Simulation summary

HSEsol predicts that Lu$_{2}$MgAu$_{2}$Se$_{5}$ (P3m1, no. 156) has a calculated min. direct gap of 2.64 eV, a bandgap calculated with spin–orbit coupling (SOC) of 2.27 eV, a density of 6.93 g/cm³ and a decomposition energy ΔE$_{d}$ (compound minus competing phases) of 64 meV/atom. DFT (r2SCAN) gives Ca$_{3}$Zr$_{2}$Ta$_{2}$O$_{12}$ (P$\bar{1}$, no. 2) (remark: without LO-TO splitting) a top zone-centre optical mode of 867 1/cm. DFT (PBEsol) predicts that Ti$_{4}$TaS$_{5}$ (P$\bar{6}$m2, no. 187) has a shear modulus of 116 GPa and a Young's modulus E of 283 GPa. DFT (r2SCAN) predicts that MgNiO$_{2}$ (R$\bar{3}$m, no. 166) has a total magnetic moment per atom of 0.00 μB/atom. DFT (r2SCAN) gives YGa$_{2}$ (P6/mmm, no. 191) a shear modulus of 63 GPa and a Young's modulus E of 151 GPa. In the lab, ZrTiNb (Im-3m) shows a Young's modulus of 88 GPa (polycrystal, 298 K, tensile test). DFT (r2SCAN) gives ZrTiNb (P3m1, no. 156) a shear modulus of 28 GPa and a Young's modulus E of 77 GPa. r2SCAN with the coupling to phonons gives PdBe2 (I4/mmm) (spin-orbit: if heavy) an electronic heat capacity coefficient calculated with r2SCAN, after any correction for spin-orbit interaction of 3.36 mJ/(mol K²). r2SCAN with the gap of HSE06, with independent particles predicts that half-Heusler HfPdSn (F-43m) has a film k at 365 nm of 3.09 and an index of refraction of the film at 365 nm of 3.78.